Sn2Pb6Se6TeS in No. 44 by PET-OMat-S (machine-learned potential) → lowest optical-branch frequency at the BZ center (negative for an imaginary mode) -32.93 cm-1
Sr2Co3O5 (strontium cobalt oxide) in No. 65 by PET-OMat-S (machine-learned potential) → lowest optical-branch frequency at the BZ center (negative for an imaginary mode) 59.40 cm-1
Ni3CuO (nickel copper oxide) in No. 221 by BEEF-vdW → lowest optical-branch frequency at the BZ center (negative for an imaginary mode) 139.5 cm-1
Na2InAlTe4 (sodium indium aluminum telluride) in No. 82 by r2SCAN → lowest optical-branch frequency at the BZ center (negative for an imaginary mode) 36.82 cm-1
InAl5N5Sb in No. 8 by MACE-MPA-0 (machine-learned potential) → lowest optical-branch frequency at the BZ center (negative for an imaginary mode) 70.22 cm-1
Nb-Mo-Pt compound NbMoPt6 in No. 123 by MACE-MPA-0 (machine-learned potential) → lowest optical-branch frequency at the BZ center (negative for an imaginary mode) 79.21 cm-1
TlVN2 in Fd-3m by r2SCAN → lowest optical-branch frequency at the BZ center (negative for an imaginary mode) -150.9 cm-1
Pb6Ge4Se4TeS5 in No. 6 by PET-MAD-S 1.6 (machine-learned potential) → lowest optical-branch frequency at the BZ center (negative for an imaginary mode) -44.47 cm-1
SmAuO2 (samarium gold oxide) in No. 166 by MACE-MPA-0 (machine-learned potential) → lowest optical-branch frequency at the BZ center (negative for an imaginary mode) 77.06 cm-1
Lu5CSe4 in No. 87 by SevenNet-0 (machine-learned potential) → lowest optical-branch frequency at the BZ center (negative for an imaginary mode) -94.80 cm-1
Zr2TiAg3 in P4/mmm by SevenNet-l3i5 (machine-learned potential) → lowest optical-branch frequency at the BZ center (negative for an imaginary mode) 58.71 cm-1
Ti4ZrC4 (titanium zirconium carbide) in No. 87 by PET-MAD-S 1.6 (machine-learned potential) → lowest optical-branch frequency at the BZ center (negative for an imaginary mode) 148.8 cm-1
Cr6GaP (chromium gallium phosphide) in No. 200 by HSE06 → lowest optical-branch frequency at the BZ center (negative for an imaginary mode) 183.6 cm-1
Hf5AlC2 (hafnium aluminum carbide) in No. 187 by PET-OMat-S (machine-learned potential) → lowest optical-branch frequency at the BZ center (negative for an imaginary mode) 42.14 cm-1
C3H20Cl2N2O5Pt in No. 2, under 1.5 GPa pressure by rVV10 → lowest optical-branch frequency at the BZ center (negative for an imaginary mode) -130.6 cm-1
ScSeCl in No. 59 by optPBE-vdW → lowest optical-branch frequency at the BZ center (negative for an imaginary mode) 83.11 cm-1
MgGa2Se2S2 in No. 5 by PBEsol → lowest optical-branch frequency at the BZ center (negative for an imaginary mode) 89.12 cm-1, orientationally averaged electronic relative permittivity ε_r,∞ 6.240, mean long-wavelength refractive index 2.498
Mn-Pd-Co compound Mn5PdCo6 in No. 65 by MACE-MPA-0 (machine-learned potential) → lowest optical-branch frequency at the BZ center (negative for an imaginary mode) 80.13 cm-1
ThRhP (thorium rhodium phosphide) in No. 216 by PBEsol → lowest optical-branch frequency at the BZ center (negative for an imaginary mode) 112.6 cm-1, optical birefringence (extraordinary minus ordinary) 0.000
C6H18Cr2N12 in No. 148, under 4 GPa pressure by rVV10 → lowest optical-branch frequency at the BZ center (negative for an imaginary mode) 63.63 cm-1
Mg-Pd-Ga-Al compound Mg3PdGa2Al3 in No. 189 by r2SCAN → lowest optical-branch frequency at the BZ center (negative for an imaginary mode) 116.6 cm-1
Sr2GaP2O8F2 in No. 14, biaxial ε_∥ = +1.5%, (001) plane by PBEsol → lowest optical-branch frequency at the BZ center (negative for an imaginary mode) 58.60 cm-1
MgSbS2I in No. 12 by PET-OMAD-S (machine-learned potential) → lowest optical-branch frequency at the BZ center (negative for an imaginary mode) 29.83 cm-1
Ta-W-Nb compound Ta6W5Nb in No. 71 by PBEsol → lowest optical-branch frequency at the BZ center (negative for an imaginary mode) 115.8 cm-1